Q: What does r2SCAN molecular dynamics give for the recoil ejection of SiHO from the surface of Si0.5Ge0.5(100)-(2×1) with one H per dimer atom plus 0.8 additional O per nm² (kick along the outward normal to the group SiHO as a whole with ligands that it shared with its neighbours, which has 1 Si-Si, 1 Si-Ge and 1 O-Si bonds to the surface and whose Si lies 1.38 Å below the highest atom, 1.22 nm² cell at 0 K, one trajectory after a recoil of 10.59 eV)?
A: The perpendicular kinetic energy E⊥ of SiHO at 90.25 fs is 1.33 eV, the perpendicular kinetic energy E⊥ of SiHO at 112.59 fs is 1.04 eV and the perpendicular kinetic energy E⊥ of SiHO at 136.32 fs is 0.90 eV.